compound & symmetry & functional & result \\
\hline
Mg$_{3}$Si$_{6}$As$_{8}$ & P4$_{3}$32 & r²SCAN + SOC & valence-band spin splitting 4 meV; spin splitting of the conduction band 0.00 meV \\
C12H26N8O10Pt & P-1 & r²SCAN + SOC & valence-band spin splitting 0.00 meV; valence-band spin-splitting constant 0.00 eV Å; spin splitting of the conduction band 0.00 meV; conduction band spin splitting parameter α$_{c}$ 0.00 eV Å \\
RbKPoSe$_{4}$ & Cm & r²SCAN + SOC & valence-band spin splitting 0.00 meV; spin splitting of the conduction band 25 meV \\
Rb$_{2}$BaP$_{4}$O$_{12}$ & I-4 & r²SCAN + SOC & valence-band spin splitting 23 meV; spin splitting of the conduction band 0.00 meV \\
HfOS & P4/nmm & r²SCAN + SOC & valence-band spin splitting 0.00 meV; valence-band spin-splitting constant 0.00 eV Å; spin splitting of the conduction band 0.00 meV; conduction band spin splitting parameter α$_{c}$ 0.00 eV Å \\
C$_{15}$H$_{14}$N$_{2}$O$_{2}$ & P-1 & r²SCAN + SOC & valence-band spin splitting 0.00 meV; valence-band spin-splitting constant 0.00 eV Å; spin splitting of the conduction band 0.00 meV; conduction band spin splitting parameter α$_{c}$ 0.00 eV Å \\
Ba2CuScO4 & P4/mmm & r²SCAN + SOC & valence-band spin splitting 0.00 meV; valence-band spin-splitting constant 0.00 eV Å; spin splitting of the conduction band 0.00 meV; conduction band spin splitting parameter α$_{c}$ 0.00 eV Å \\
RbAl(NH$_{2}$)$_{4}$ & P4/n & r²SCAN + SOC & valence-band spin splitting 0.00 meV; valence-band spin-splitting constant 0.00 eV Å; spin splitting of the conduction band 0.00 meV; conduction band spin splitting parameter α$_{c}$ 0.00 eV Å \\
Ba$_{3}$TiSn$_{2}$O$_{9}$ & P-3m1 & r²SCAN + SOC & valence-band spin splitting 0.00 meV; valence-band spin-splitting constant 0.00 eV Å; spin splitting of the conduction band 0.00 meV; conduction band spin splitting parameter α$_{c}$ 0.00 eV Å \\
Ba(IO$_{3}$)$_{2}$ & C2/c & r²SCAN + SOC & valence-band spin splitting 0.00 meV; valence-band spin-splitting constant 0.00 eV Å; spin splitting of the conduction band 0.00 meV; conduction band spin splitting parameter α$_{c}$ 0.00 eV Å \\
SrPdO$_{2}$ & Cmcm & r²SCAN + SOC & valence-band spin splitting 0.00 meV; valence-band spin-splitting constant 0.00 eV Å; spin splitting of the conduction band 0.00 meV; conduction band spin splitting parameter α$_{c}$ 0.00 eV Å \\
WMo$_{2}$Te$_{2}$Se$_{4}$ & P3m1 & r²SCAN + SOC & valence-band spin splitting 210 meV; spin splitting of the conduction band 19 meV \\